crystal; space group; method; remark; formation energy from the elements [eV/atom]; experimental value
Ba3Br2Cl4; #38; DFT (PBEsol); -; -2.5; -
CoNi3Cu2Sn2; Fmmm; MACE-MPA-0 (machine-learned potential); -; -0.1; -
Ti5MoAu2; #115; PET-OMat-S (machine-learned potential); -; -0.3; -
Mg2WCu3; #123; r²SCAN+D3(BJ); -; 0.1; -
Hg4As5P3; P1; SOGGA; doubtful: it includes the strain energy of another functional's geometry; 0.1; -
ordered Sn0.25Si0.25Ge0.5; #12; vdW-DF3-opt1; -; 0.1; -
WRu2Cu; P4/mmm; hybrid DFT (HSE06); doubtful: it includes the strain energy of another functional's geometry; 0.3; -
Cs2PdH2; #139; DFT (r2SCAN); -; -0.3; -
BeHgS2; Pmc21; DFT (r2SCAN); -; -0.7; -
IrNi7; #225; AM05; -; 0.0; -
CrNi2Ag; #123; hybrid DFT (HSE06); -; 0.6; -
Al2Si2O7; #12; DFT (PBEsol); -; -2.9; Al2Si2O7 (metakaolinite): formation enthalpy -792.7 kcal/mol, or -3.125 eV/atom (298 K)
V6Ga2C; #71; PET-OMat-S (machine-learned potential); -; -0.3; -
WTi2C3; Cm; DFT (r2SCAN); -; -0.3; -
AgPtCu; #129; optB88-vdW; -; -0.1; -
TiPdAu; #107; hybrid DFT (HSE06); doubtful: it includes the strain energy of another functional's geometry; -0.7; -